DFT results

1. 2H-aluminium nitride, complex formed by titanium on the aluminum site and lithium on the aluminum site, charge +1, spin 1, about C1 symmetry, nucleus: Li with 4 N at 1.91 to 2.28 Å, part of the defect, 2.16 Å from the atom with the most spin: PBEsol on HSE06 geometries (remark: the ground state is unsure) ⁷Li Fermi contact coupling A_iso -5.86 MHz, dipolar HFCC A_dip of ⁷Li (A∥ = A_iso + 2A_dip) -1.18 MHz, e²qQ/h for ⁷Li 0.27 MHz, net spin within the atom's Voronoi cell 0.065 electrons
2. monoclinic hafnium dioxide, complex formed by an interstitial lithium atom and lanthanum on the hafnium site, charge +1, spin 1/2, about C1 symmetry, nucleus: Li with 4 O at 1.83 to 2.02 Å and 3 Hf at 2.58 to 2.75 Å, part of the defect, 2.8 Å from the atom with the most spin: DD-PBE0 on HSE06 geometries ⁷Li Fermi contact coupling A_iso -1.48 MHz, dipolar HFCC A_dip of ⁷Li (A∥ = A_iso + 2A_dip) 1.46 MHz, e²qQ/h for ⁷Li -0.24 MHz, net spin within the atom's Voronoi cell -0.004 electrons
3. beta-Ga2O3 (space group C2/m), Fe on Ga's site next to Li on Ga's site, charge -1, spin 2, on the Ga site with 4 O at a mean 1.84 Å and the Ga site with 6 O at a mean 2.00 Å, about C1 symmetry, nucleus: Li with 4 O at 1.83 to 2.09 Å, part of the defect, 3.4 Å from the atom with the most spin: DD-PBE0 on HSE06 geometries ⁷Li Fermi contact coupling A_iso 0.28 MHz, dipolar HFCC A_dip of ⁷Li (A∥ = A_iso + 2A_dip) 0.81 MHz, e²qQ/h for ⁷Li -0.15 MHz, net spin within the atom's Voronoi cell 0.002 electrons
4. wurtzite gallium(III) nitride (space group No. 186), complex formed by an interstitial lithium atom and lithium on the gallium site, charge 0, spin 1/2, about Cs symmetry, nucleus: Li with 3 N at 1.96 to 2.05 Å, 1 Li at 2.03 Å and 4 Ga at 2.43 to 2.62 Å, part of the defect, 1.96 Å from the atom with the most spin: r2SCAN on HSE06 geometries ⁷Li Fermi contact coupling A_iso 5.46 MHz, dipolar HFCC A_dip of ⁷Li (A∥ = A_iso + 2A_dip) 3.39 MHz, e²qQ/h for ⁷Li -0.28 MHz, net spin within the atom's Voronoi cell 0.022 electrons